DFT results

When the reaction Cu(hfac)2* → Cu(CF3C(O)CC(CF3)O)(hfac)* + H* on Al/Cu-terminated θ-CuAl2(101) (hfac: hexafluoroacetylacetonate) is calculated with harmonic transition-state theory on optB88-vdW//rev-vdW-DF2 (remark: the same calculation in rev-vdW-DF2 missed its lab check on barriers; a bond is so stretched that an adsorbate may be little more than its pieces; the surface itself rearranges; the barrier may be far too high, as the path may not begin at the reactant's lowest pose; it probably has a faster way to split), the log10(kf/s⁻¹) at 200 °C is -1.9, the log10(kf/s⁻¹) at 300 °C is 0.6 and the log10(kf/s⁻¹) at 400 °C is 2.4.
When CHCCCHCHO* dissociation to CHCCCHCO* + H* at the (100) surface of iridium is calculated with harmonic transition-state theory on rev-vdW-DF2 (remark: this method missed its lab check on barriers), the log10(kf/s⁻¹) at 200 °C is 7.8, the log10(kf/s⁻¹) at 300 °C is 8.9, the log10(kf/s⁻¹) at 400 °C is 9.6 and the log10 of the site-normalized backward rate constant in s⁻¹ at unit coverages, 300 °C is 4.1.
When SiCl₄* → SiCl₃* + Cl* on I-precovered, Si-terminated tetragonal MoSi₂(112) (5.6 I/nm²) (A = 1.24 nm²) is calculated with harmonic transition-state theory on RPBE//rev-vdW-DF2 (remark: the surface itself rearranges; the barrier may be too high, as the path starts above the reactants' lowest state; the layer rearranges into a higher form than its reference, and a lower one may exist; the search may have missed a lower arrangement of the layer; may be too fast, as any rise to the separated fragments isn't counted; the reactant is unbound in this method, so this means little), the log10(kf/s⁻¹) at 200 °C is -27.6, the log10(kf/s⁻¹) at 300 °C is -20.7 and the log10(kf/s⁻¹) at 400 °C is -15.8.
We ran harmonic transition-state theory on r²SCAN+rVV10//rev-vdW-DF2 on the step CH₃CH₂OH* → CH₂CH₂OH* + H* on DMBD-precovered Ru(0001) (1.3 DMBD/nm²) (1.59 nm² cell, dmbd: 2,3-dimethylbutadiene) (remark: the same calculation in rev-vdW-DF2 missed its lab check on clean surfaces' barriers) and found that its log10(kf/s⁻¹) at 200 °C is 6.4, its log10(kf/s⁻¹) at 300 °C is 7.4, its log10(kf/s⁻¹) at 400 °C is 8.1 and its log10 of the site-normalized backward rate constant in s⁻¹ at unit coverages, 300 °C is 5.9.
We ran harmonic transition-state theory on rev-vdW-DF2 on the dissociation of adsorbed SiHCl₃ into adsorbed SiCl₃ and H on the Cl-covered, Si-terminated Mo₃Si(110) surface (8.9 Cl nm⁻²) (A = 1.35 nm²) (remark: this method missed its lab check on clean surfaces' barriers; the layer rearranges into a higher form than its reference, and a lower one may exist; DFT didn't follow the whole path; may be too fast, as any rise to the separated fragments isn't counted) and found that its log10(kf/s⁻¹) at 200 °C is -15.6, its log10(kf/s⁻¹) at 300 °C is -10.9, its log10(kf/s⁻¹) at 400 °C is -7.6 and its log₁₀ of the reaction probability per gas-surface collision at 300 °C, without blocking by the layer is -24.6.
We ran harmonic transition-state theory on rev-vdW-DF2 on the reaction Al(EtCp)(CH3)2* → Al(EtCp)(CH3)* + CH3* on Al-terminated Ni2Al3(10-11) (remark: this method missed its lab check on barriers; an adsorbate's ring lies on the surface, and has nearly left its metal; the saddle has no imaginary mode on a rigid slab; the saddle is mainly another motion than the bond's breaking; further bonds break past the saddle) and found that its log10(kf/s⁻¹) at 200 °C is 10.0, its log10(kf/s⁻¹) at 300 °C is 10.4, its log10(kf/s⁻¹) at 400 °C is 10.6 and its log10 of the site-normalized backward rate constant in s⁻¹ at unit coverages, 300 °C is 8.8.
We ran harmonic transition-state theory on optB88-vdW//rev-vdW-DF2 on the reaction Zn(C2H5)2* → Zn(C2H5)* + C2H5* on Pt(111) (remark: the same calculation in rev-vdW-DF2 missed its lab check on barriers; it probably has a faster way to split; the saddle is mainly another motion than the bond's breaking) and found that its log10(kf/s⁻¹) at 200 °C is 12.2, its log10(kf/s⁻¹) at 300 °C is 12.2, its log10(kf/s⁻¹) at 400 °C is 12.3, its log10 of the site-normalized backward rate constant in s⁻¹ at unit coverages, 300 °C is 1.0 and its log10 γ at 300 °C, γ = reaction probability per gas-surface collision is 0.0.
When the SiH₂I₂* → SiH₂I* + I* step on Co/Si-terminated CoSi(100) carrying 2.6 preadsorbed acetylacetonate (acac) ligands per nm² (1.56 nm² cell, acac: acetylacetonate) is calculated with harmonic transition-state theory on r²SCAN+rVV10//rev-vdW-DF2 (remark: the same calculation in rev-vdW-DF2 missed its lab check on clean surfaces' barriers; it may split as it lands; the slab's lower magnetic state isn't used), the log10(kf/s⁻¹) at 200 °C is 9.6, the log10(kf/s⁻¹) at 300 °C is 10.2 and the log10(kf/s⁻¹) at 400 °C is 10.6.
When the dissociation of adsorbed HCOOH into adsorbed CHOH and O on CH₂CHCH₂-precovered Mo(110) (2.7 CH₂CHCH₂ per nm²) (A = 1.12 nm²) is calculated with harmonic transition-state theory on RPBE//rev-vdW-DF2, the log10(kf/s⁻¹) at 200 °C is 9.2, the log10(kf/s⁻¹) at 300 °C is 9.9 and the log10(kf/s⁻¹) at 400 °C is 10.4.
When the reaction Hf(CH3)(NH2)Cp2* → Hf(NH2)Cp2* + CH3* on Hf/N-terminated HfN(100) is calculated with harmonic transition-state theory on RPBE//rev-vdW-DF2, the log10(kf/s⁻¹) at 200 °C is 7.1, the log10(kf/s⁻¹) at 300 °C is 8.2, the log10(kf/s⁻¹) at 400 °C is 8.9 and the log10 of the site-normalized backward rate constant in s⁻¹ at unit coverages, 300 °C is 2.5.
When the reaction Ru(acac)2(CO)2* → Ru(CH3C(O)CC(CH3)O)(acac)(CO)2* + H* on Ru/Si-terminated CsCl-type RuSi(110) (acac: acetylacetonate) is calculated with harmonic transition-state theory on optB88-vdW//rev-vdW-DF2 (remark: the same calculation in rev-vdW-DF2 missed its lab check on barriers), the log10(kf/s⁻¹) at 200 °C is 2.7, the log10(kf/s⁻¹) at 300 °C is 4.5 and the log10(kf/s⁻¹) at 400 °C is 5.8.
We ran harmonic transition-state theory on r²SCAN+rVV10//rev-vdW-DF2 on the dissociation of adsorbed Si₂Cl₆ into adsorbed SiCl₂SiCl₃ and Cl on the Br-covered, Si-terminated TaSi₂(101̄2) surface (6.5 Br nm⁻²) (A = 1.53 nm²) (remark: the same calculation in rev-vdW-DF2 missed its lab check on clean surfaces' barriers; the barrier may be too high, as the path starts above the reactants' lowest state; the layer rearranges into a higher form than its reference, and a lower one may exist; DFT didn't follow the whole path; may be too fast, as any rise to the separated fragments isn't counted) and found that its log10(kf/s⁻¹) at 200 °C is -15.0, its log10(kf/s⁻¹) at 300 °C is -10.3, its log10(kf/s⁻¹) at 400 °C is -7.0 and its log₁₀ of the reaction probability per gas-surface collision at 300 °C, without blocking by the layer is -23.6.